Simulation summary

When orthorhombic intermetallic Ti5Pd4In (space group No. 47) is calculated with r2SCAN, the mean Bader basin volume (Ti) is 11.3 Å³, the mean Bader basin volume (Pd) is 20.7 Å³ and the mean Bader basin volume (In) is 22.4 Å³. We ran r2SCAN on tetragonal europium copper antimonide EuCu2Sb2 (space group No. 129) and found that its mean Bader basin volume (Eu) is 21.0 Å³, its mean Bader basin volume (Cu) is 16.0 Å³ and its mean Bader basin volume (Sb) is 28.1 Å³. When monoclinic intermetallic Ba5La (space group No. 8) is calculated with r2SCAN, the mean Bader basin volume (Ba) is 55.5 Å³ and the mean Bader basin volume (La) is 83.8 Å³. When tetragonal intermetallic Y2ScIn2 (space group No. 127) is calculated with r2SCAN, the mean Bader basin volume (Y) is 19.2 Å³, the mean Bader basin volume (Sc) is 19.8 Å³ and the mean Bader basin volume (In) is 39.4 Å³. When inverse spinel Co2NiO4 (space group No. 74) is calculated with r²SCAN+U, the mean Bader basin volume (Ni) is 10.4 Å³, the mean Bader basin volume (Co) is 7.2 Å³ and the mean Bader basin volume (O) is 10.2 Å³. When C10H14CoN8O2 (space group C2/m) is calculated with r²SCAN+rVV10, the mean Bader basin volume (Co) is 8.8 Å³, the mean Bader basin volume (C) is 8.1 Å³, the mean Bader basin volume (O) is 15.7 Å³, the mean Bader basin volume (N) is 16.4 Å³ and the mean Bader basin volume (H) is 6.5 Å³. We ran r2SCAN on monoclinic intermetallic La3Pt4Ga2 (space group No. 12) and found that its mean Bader basin volume (La) is 20.9 Å³, its mean Bader basin volume (Pt) is 26.3 Å³ and its mean Bader basin volume (Ga) is 15.7 Å³. When triclinic C14H20O2 (space group No. 2) is calculated with r²SCAN+rVV10, the mean Bader basin volume (C) is 9.2 Å³, the mean Bader basin volume (H) is 6.6 Å³ and the mean Bader basin volume (O) is 17.4 Å³. When monoclinic potassium thallium magnesium bromide KTlMgBr4 (space group No. 11) is calculated with r²SCAN+rVV10, the mean Bader basin volume (K) is 22.0 Å³, the mean Bader basin volume (Tl) is 32.6 Å³, the mean Bader basin volume (Mg) is 6.3 Å³ and the mean Bader basin volume (Br) is 43.0 Å³. When K3TlS3 (space group C2/m) is calculated with r²SCAN+rVV10, the mean Bader basin volume (K) is 22.5 Å³, the mean Bader basin volume (Tl) is 24.2 Å³ and the mean Bader basin volume (S) is 39.6 Å³. When cubic silver copper chromium selenide AgCuCr4Se8 (space group No. 216) is calculated with r2SCAN, the mean Bader basin volume (Ag) is 21.6 Å³, the mean Bader basin volume (Cu) is 15.4 Å³, the mean Bader basin volume (Cr) is 10.7 Å³ and the mean Bader basin volume (Se) is 26.5 Å³. We ran r²SCAN+rVV10 on monoclinic rhodium bismuth telluride RhBi3Te (space group No. 11) and found that its mean Bader basin volume (Rh) is 18.9 Å³, its mean Bader basin volume (Bi) is 28.9 Å³ and its mean Bader basin volume (Te) is 39.6 Å³. We ran r2SCAN on Ca2AgZn4Si3 (space group P-4m2) and found that its mean Bader basin volume (Ca) is 13.9 Å³, its mean Bader basin volume (Ag) is 21.1 Å³, its mean Bader basin volume (Zn) is 16.3 Å³ and its mean Bader basin volume (Si) is 22.6 Å³. We ran r²SCAN+U on ZnFe2V3O11 (space group P-1) and found that its mean Bader basin volume (Zn) is 8.9 Å³, its mean Bader basin volume (Fe) is 9.3 Å³, its mean Bader basin volume (V) is 7.2 Å³ and its mean Bader basin volume (O) is 14.5 Å³. We ran r2SCAN on Ba2LaCu2TaO8 (space group P4/mmm) and found that its mean Bader basin volume (Ba) is 21.8 Å³, its mean Bader basin volume (La) is 17.1 Å³, its mean Bader basin volume (Cu) is 10.3 Å³, its mean Bader basin volume (Ta) is 8.7 Å³ and its mean Bader basin volume (O) is 12.5 Å³. We ran r2SCAN on Ca2Rh2ZnSn3 (space group Cm) and found that its mean Bader basin volume (Ca) is 14.1 Å³, its mean Bader basin volume (Rh) is 23.4 Å³, its mean Bader basin volume (Zn) is 18.6 Å³ and its mean Bader basin volume (Sn) is 25.9 Å³. We ran r2SCAN on orthorhombic intermetallic ZrFeCo (space group No. 74) and found that its mean Bader basin volume (Zr) is 14.1 Å³, its mean Bader basin volume (Fe) is 14.2 Å³ and its mean Bader basin volume (Co) is 15.0 Å³. When tetragonal intermetallic Hf4Ir5Zn (space group No. 123) is calculated with r2SCAN, the mean Bader basin volume (Hf) is 12.0 Å³, the mean Bader basin volume (Ir) is 21.6 Å³ and the mean Bader basin volume (Zn) is 11.2 Å³. When cubic intermetallic PdHg (space group No. 198) is calculated with r2SCAN, the mean Bader basin volume (Pd) is 17.2 Å³ and the mean Bader basin volume (Hg) is 19.0 Å³. We ran r2SCAN on Sc5Ru6Si (space group Immm) and found that its mean Bader basin volume (Sc) is 9.7 Å³, its mean Bader basin volume (Ru) is 20.7 Å³ and its mean Bader basin volume (Si) is 13.5 Å³. When orthorhombic hafnium iridium germanide Hf2Ir5Ge (space group No. 55) is calculated with r2SCAN, the mean Bader basin volume (Hf) is 11.0 Å³, the mean Bader basin volume (Ir) is 17.7 Å³ and the mean Bader basin volume (Ge) is 12.7 Å³. We ran r²SCAN+rVV10 on monoclinic lithium barium indium bromide LiBaInBr4 (space group No. 11) and found that its mean Bader basin volume (Li) is 3.6 Å³, its mean Bader basin volume (Ba) is 28.1 Å³, its mean Bader basin volume (In) is 30.6 Å³ and its mean Bader basin volume (Br) is 39.0 Å³. When monoclinic Cd2ClP3 (space group No. 15) is calculated with r2SCAN, the mean Bader basin volume (Cd) is 20.2 Å³, the mean Bader basin volume (P) is 21.7 Å³ and the mean Bader basin volume (Cl) is 30.2 Å³. We ran r²SCAN+rVV10 on Rb3Y3NpTe8 (space group R-3m) and found that its mean Bader basin volume (Rb) is 30.2 Å³, its mean Bader basin volume (Y) is 16.5 Å³, its mean Bader basin volume (Np) is 22.4 Å³ and its mean Bader basin volume (Te) is 50.2 Å³. When Zr2Mn3Ga (space group P63/mmc) is calculated with r2SCAN, the mean Bader basin volume (Zr) is 16.6 Å³, the mean Bader basin volume (Mn) is 16.5 Å³ and the mean Bader basin volume (Ga) is 19.2 Å³. We ran r²SCAN+rVV10 on triclinic mercury neptunium chloride HgNpCl3 (space group No. 2) and found that its mean Bader basin volume (Hg) is 37.6 Å³, its mean Bader basin volume (Np) is 21.0 Å³ and its mean Bader basin volume (Cl) is 30.1 Å³. When tetragonal strontium americium vanadium oxide SrAmVO4 (space group No. 107) is calculated with r²SCAN+U, the mean Bader basin volume (Sr) is 15.7 Å³, the mean Bader basin volume (Am) is 18.5 Å³, the mean Bader basin volume (V) is 7.1 Å³ and the mean Bader basin volume (O) is 12.6 Å³. We ran r2SCAN on orthorhombic intermetallic BaPtCuAl5 (space group No. 44) and found that its mean Bader basin volume (Ba) is 25.4 Å³, its mean Bader basin volume (Pt) is 38.5 Å³, its mean Bader basin volume (Cu) is 27.0 Å³ and its mean Bader basin volume (Al) is 12.7 Å³. When trigonal F6MgSi (space group No. 163) is calculated with r2SCAN, the mean Bader basin volume (Mg) is 4.6 Å³, the mean Bader basin volume (Si) is 2.3 Å³ and the mean Bader basin volume (F) is 13.0 Å³. When Mg5Si2O8F2 (space group P21/c) is calculated with r2SCAN, the mean Bader basin volume (Mg) is 4.7 Å³, the mean Bader basin volume (Si) is 2.8 Å³, the mean Bader basin volume (O) is 15.0 Å³ and the mean Bader basin volume (F) is 14.2 Å³. We ran r²SCAN+rVV10 on monoclinic C6H4BClF3NO2 (space group No. 15) and found that its mean Bader basin volume (F) is 14.4 Å³. When rhombohedral potassium platinum fluoride K6PtF12 (space group No. 148) is calculated with r2SCAN, the mean Bader basin volume (K) is 19.6 Å³, the mean Bader basin volume (Pt) is 12.5 Å³ and the mean Bader basin volume (F) is 17.1 Å³.